stannite Cu2CdSnS4 in #121, -0.5% uniaxial strain along [100] by r²SCANh → calculated direct band gap 1.047 eV [expt.: unstrained Cu2CdSnS4 (tetragonal, I-42m): band gap = 1.39 eV]
CS2 in #60, at 1 GPa by HSE06+D3 → calculated direct band gap 3.764 eV, hole conductivity effective mass (directional harmonic mean) 1.020 m_e
ScInPbCl6 in #149, +1% uniaxial strain along [0001] by HSE06 → calculated direct band gap 4.456 eV
YInHf2O7 in #74, on the lattice of YInIr2O7 by HISS → calculated direct band gap 3.917 eV
KCN in R3m by HSE12 → calculated direct band gap 7.738 eV
MgSbTe2Cl in C2/m by PBEsol → calculated direct band gap 1.267 eV
ordered Al0.5In0.5P0.5Sb0.5 in #6 by HSE06 → calculated direct band gap 0.819 eV
CaCuO2 in #65, at 16 GPa by HSE12 (remark: doubtful) → calculated direct band gap 0.629 eV
C16H22O8 in #2, at 2 GPa by DD-r²SCANH → calculated direct band gap 5.427 eV
Ga2BPAs2 in Imm2, +1% biaxial strain in the (001) plane by HSE06 → calculated direct band gap 1.385 eV, hole conductivity effective mass (directional harmonic mean) 0.203 m_e, E_strained − E_unstrained 1.943 meV atom⁻¹, direction-averaged in-plane stress σip (positive for tension) 1.699 GPa
HfSnS3Se in #8, -1.6% uniaxial strain along [010] by HSE06+D3(BJ) (remark: doubtful) → calculated direct band gap 1.157 eV
stannite-type Cu2HgGeS4, -3% biaxial strain in the (110) plane by HISS → calculated direct band gap 1.565 eV [expt.: unstrained Cu2HgGeS4 (high-temperature orthorhombic, Pmn21): band gap = 1.6 eV]
ordered Cd0.375Hg0.625S0.875Se0.125 in #156 by B3LYP → calculated direct band gap 0.646 eV
ordered SnS1.5Se0.5 in #156, +2% biaxial strain in the (0001) plane by HSE06@PBE → calculated direct band gap 1.874 eV
RbCaCl3 in #127, on the lattice of RbSrCl3 by HSE06 → calculated direct band gap 6.304 eV, hole conductivity effective mass (directional harmonic mean) 2.068 m_e
CCl3F3Ge in #12, on the lattice of CCl3F3Si by HSE06+D3 → calculated direct band gap 6.428 eV
K2Ag3Br5 in #12 by DD-r²SCANH → calculated direct band gap 4.376 eV
Pb7SnSe8 in #225 by r2SCAN → calculated direct band gap 0.210 eV
SrNbO3 in #186, at 15 GPa by HSEsol (remark: doubtful) → calculated direct band gap 1.610 eV
In3GaSe3S in R3m, +1.2% shear strain between [11-20] and [0001] by r²SCAN+D3(BJ) → calculated direct band gap 0.909 eV
ordered HfNBr0.5I0.5 in #25 by HSE06+D3(BJ) → calculated direct band gap 2.734 eV
C28H12F4N4O2S2 in #2, at 3 GPa by HSE06+D3 → calculated direct band gap 0.819 eV
SrPdBr6 in #148 by HSE06 → calculated direct band gap 1.934 eV
BaCdO2 in #152 by PBEsol+D3 → calculated direct band gap 1.612 eV